Calculated properties

Crystal, Space group, System, Method, Remark, Result
"SrF₂ (110) (Fm-3m)/TiS₃ (001) (P2₁/m) interface, coincidence cell 2", -, -, r2SCAN+rVV10, -, work of separation W_sep 0.280 J m⁻²; shortest distance across the interface 3.10 angstrom; interface dipole potential step ΔV -0.194 eV
ZrTaSi, Fmmm, -, DFT-r2SCAN, -, compression modulus 175 GPa
Tl₂Ge₂O₇, P2₁/c, -, "r2SCAN, without spin-orbit coupling, averaged at 300 K, over all directions", -, average hole effective mass 2.49 m_e
film of Al (100) (Fm-3m) on CaSnO₃ (010) (Pnma), -, -, r2SCAN+rVV10 with HSE06 band edges, this method failed a lab check: a barrier's change between two metals on one substrate, Schottky barrier height for electrons 0.143 eV; Schottky barrier height for holes 4.06 eV
InSnTe₂, P4/mmm, (001) face, DFT-r2SCAN, -, surface energy γ 0.22 J m⁻²
Fm-3m Au(111) on Fm-3m CaO(100), -, -, r2SCAN+rVV10, -, shortest distance across the interface 3.06 angstrom; interface dipole potential step ΔV 1.63 eV
Pm-3m HfIr3(111) on P63mc AlN(11-20), -, -, r2SCAN+rVV10, -, shortest distance across the interface 2.14 angstrom; interface dipole potential step ΔV 0.658 eV
Sr₂NF, I4₁/amd, -, DFT-HSE06, -, calculated E_g (direct) 2.09 eV; calculated E_g^SOC 2.00 eV